DFT-HSE06 run on Ba2TaGaAs4 (space group I-4) finished: formation energy per atom = -0.71 eV/atom
r2SCAN+rVV10 run on Mg4Pd5Sb4 (space group R3m, #160) finished: formation energy per atom = -0.63 eV/atom
r2SCAN+rVV10 run on BaPt4Sb6 (space group R-3, #148) finished: formation energy per atom = -0.69 eV/atom
r2SCAN+U run on Mg7Fe2O9 (space group C2, #5) finished: formation energy per atom = -2.68 eV/atom
DFT-r2SCAN run on ScTaO4 (scandium tantalate) (space group I4_1md, #109) finished: formation energy per atom = -3.45 eV/atom
r2SCAN+rVV10 run on BaSr3Te2Se2 (space group P4/nmm) finished: formation energy per atom = -2.20 eV/atom
DFT-r2SCAN run on ScWB3 (space group Cmcm, #63) finished: formation energy per atom = -0.73 eV/atom
r2SCANh run on Ba4W3S7 (space group Fm-3m, #225) finished: formation energy per atom = -1.53 eV/atom